Calculated properties

gallium aluminum nitride (GaAlN2) (space group P3m1, trigonal), (11-20) surface plane, 6.3 Å thick by LDA => ionization potential 6.15 eV
Ni2GeSi (space group Pmc21, orthorhombic) by PBE => electronic density of states near the Fermi level (within about 0.2 eV) 0.280 states/eV per atom
molybdenum tungsten sulfide (MoWS4) (space group C2/m, monoclinic), atomically thin sheet, layer number N = 1 by AM05 => electron affinity (EA) 4.05 eV
InGaSSe, Te substituting for Se in a sheet, 1 in 9 by PBE (remark: doubtful) => electron affinity (EA) 4.74 eV
(001) GeSiO4 surface (space group P21, monoclinic), 7.0 Å thick by r²SCAN => ionization potential 8.36 eV
(010) β-iron monoboride surface (space group Pnma, orthorhombic), 4.4 Å thick by PBEsol => net magnetization 0.73 μ_B/atom
Pb2ZrTiO6 (space group Pmm2), N substituting for O (next to 2 Zr), 16.7% N by r²SCAN => M_tot per cell 0.981 μ_B, largest on-site spin moment 0.540 μ_B
beta-Ag2Te (space group P21/c), (001) surface, 11.4 Å film by HSE06 => calculated minimum direct band gap 0.363 eV
Ti2NbVO8 (space group Cmm2) by SevenNet-l3i5 (machine-learned potential) => Voigt–Reuss–Hill shear modulus 76.17 GPa, isotropic Young's modulus in the Voigt–Reuss–Hill (VRH) scheme 202.3 GPa, maximum phonon frequency at Γ (simulation cell) 759.3 cm⁻¹, excess enthalpy over a mechanical mixture of P-421m TiVO4 and P-421m TiNbO4 -82.47 meV/atom
AlInN2 (space group R3m), C substituting for N (next to 3 Al and 1 In), 12.5% C by PBE+D3 => calculated largest energy gap near the Fermi level 0.925 eV, calculated ε(lowest unoccupied) − ε(highest occupied) 0.000 eV; vs measured: Al0.5In0.5N (alloy, wurtzite, P63mc): optical gap 2.56 eV (film, sputtered on sapphire, degenerate n-type 10^20-10^21 cm-3, Burstein-Moss shifted)
lutetium indium aluminum oxide (LuInAl2O6) (space group R3, rhombohedral) by MACE-MPA-0 (machine-learned potential) => formation energy -2.92 eV atom⁻¹
intermetallic ZnPb (space group Pm-3m, cubic) by r²SCAN => electronic density of states near the Fermi level (within about 0.2 eV) 0.458 states/eV per atom, mean Fermi speed 12.68 10⁵ m/s